DFT results

monoclinic HfO2 in P21/c, Zr on Hf's site next to interstitial O, charge +2 / DFT-r2SCAN (remark: such values missed their lab check) / initial-state chemical shift of the oxygen 1s binding energy, referenced to the perfect lattice, for the atom with the higher value of 2 distinct kinds lying 2.9 Å from the centre of the defect: 3.71 eV / ΔEB(O 1s) w.r.t. perfect bulk (initial-state approx., 1 atom, 3.0 Å from defect center): 0.33 eV / ΔEB(O 1s) w.r.t. perfect bulk (initial-state approx., 1 atom, 3.1 Å from defect center): 0.42 eV / ΔEB(O 1s) w.r.t. perfect bulk (initial-state approx., 1 atom, 3.2 Å from defect center): 0.43 eV / ΔEB(O 1s) w.r.t. perfect bulk (initial-state approx., 1 atom, 3.3 Å from defect center): 0.37 eV / ΔEB(O 1s) w.r.t. perfect bulk (initial-state approx., 1 atom, 3.6 Å from defect center): 0.54 eV
hydroxyl-covered (0001) face of alpha-Al2O3 bearing 15.3 bridged OH groups per square nanometre, surface O atom (bonded to H and 2 Al, and to Ga of the adsorbate; donating 2 H bonds to O; level with the adsorbate-free surface's top heavy atom) beside intact adsorbed GaF3, θ = 0.73 nm⁻² / r2SCAN+rVV10 / d(O–H): 0.99 Å / length of the shortest oxygen–aluminum bond: 1.91 Å / O-Al bond length (max): 2.12 Å / surface–adsorbate O–Ga bond length: 1.88 Å / min. donated HB length (H···O): 1.97 Å
FeSi-type RhSn, DFT-r2SCAN optimised crystal structure / DFT-HSE06 / product of bulk resistivity and electron mean free path, ρ₀λ, for constant mean free path: 51.5 ×10⁻¹⁶ Ω m²
transformation of HF plus Si(OH)(SiH3)3 into SiF(OH)(SiH3)2 plus SiH4 under aqueous conditions, 1 mol dm⁻³ in pure water, undissociated forms, no explicit solvent / LC-ωPBE-D3(BJ)/SMD//B3LYP-D4 (remark: checked against only a few measurements; the continuum hydrates HF too weakly) / ΔrG(25 °C): -116.9 kJ mol⁻¹